* Co2AlSi2 (P-3m1), Al 2p3/2 core level: HSE06 binding energy EB (EF = 0) 72.28 eV
* V3Se4 (C2/m), Se 3d, reference: 2H-NbSe2, in space group 194: r2SCAN binding energy EB (EF = 0) 53.83 eV, core-level shift (CLS) 0.73 eV, initial-state BE shift 0.48 eV, final-state relaxation component of ΔBE 0.25 eV
* IrIn2 (Fddd), Ir 4f, reference: iridium, in space group 225: r2SCAN binding energy EB (EF = 0) 59.51 eV, core-level shift (CLS) -1.29 eV, initial-state BE shift -1.47 eV, final-state relaxation component of ΔBE 0.18 eV
* Ru2Si (Pnma), Si 2p, reference: silicon, in space group 227: r2SCAN binding energy EB (EF = 0) 99.08 eV, core-level shift (CLS) 0.29 eV, initial-state BE shift 0.41 eV, final-state relaxation component of ΔBE -0.12 eV
* HgSn2Bi2 (I4/mmm), Sn 3d, reference: white tin, in space group 141: r2SCAN binding energy EB (EF = 0) 485.19 eV, core-level shift (CLS) 0.29 eV, initial-state BE shift 0.24 eV, final-state relaxation component of ΔBE 0.05 eV
* Ti6AlBi (Amm2), Bi 4f core level, reference: bismuth, in space group 166: r2SCAN binding energy EB (EF = 0) 157.03 eV, core-level shift (CLS) 0.03 eV, initial-state BE shift 0.08 eV, final-state relaxation component of ΔBE -0.05 eV
* Ni2Si (Pnma), Ni 2p core level, reference: NiAl, in space group 221: r2SCAN binding energy EB (EF = 0) 852.95 eV, core-level shift (CLS) 0.15 eV, initial-state BE shift 0.21 eV, final-state relaxation component of ΔBE -0.06 eV
* Nb2B3 (Cmcm), B 1s, reference: ZrB2, in space group 191: r2SCAN binding energy EB (EF = 0) 188.34 eV, core-level shift (CLS) 0.44 eV, initial-state BE shift 0.58 eV, final-state relaxation component of ΔBE -0.14 eV
* Ta5N6 (P63/mcm), N 1s core level: HSE06 binding energy EB (EF = 0) 397.48 eV
* ε-Ti2N, N 1s, reference: TiN, in space group 225: r2SCAN binding energy EB (EF = 0) 397.08 eV, core-level shift (CLS) -0.09 eV, initial-state BE shift -0.20 eV, final-state relaxation component of ΔBE 0.11 eV
* AgMo6Te6 (C2/m), Te 3d, reference: NiTe2, in space group 164: r2SCAN binding energy EB (EF = 0) 572.25 eV, core-level shift (CLS) -0.37 eV, initial-state BE shift -0.88 eV, final-state relaxation component of ΔBE 0.51 eV
* D019 Co3Pt (P63/mmc), Pt 4f core level, reference: platinum, in space group 225: r2SCAN binding energy EB (EF = 0) 71.73 eV, core-level shift (CLS) 0.66 eV, initial-state BE shift 0.14 eV, final-state relaxation component of ΔBE 0.52 eV
* L21 Co2MnGe, Mn 2p, reference: ferromagnetic MnP, in space group 62: r2SCAN binding energy EB (EF = 0) 638.36 eV, core-level shift (CLS) -0.34 eV, initial-state BE shift -0.94 eV, final-state relaxation component of ΔBE 0.60 eV
* NbO (Pm-3m), Nb 3d5/2: HSE06 binding energy EB (EF = 0) 202.48 eV
* tetragonal Cr2B, B 1s, reference: ZrB2, in space group 191: r2SCAN binding energy EB (EF = 0) 187.38 eV, core-level shift (CLS) -0.52 eV, initial-state BE shift -0.31 eV, final-state relaxation component of ΔBE -0.20 eV
* V3Sn (Pm-3n), Sn 3d, reference: white tin, in space group 141: r2SCAN binding energy EB (EF = 0) 484.70 eV, core-level shift (CLS) -0.20 eV, initial-state BE shift -0.48 eV, final-state relaxation component of ΔBE 0.28 eV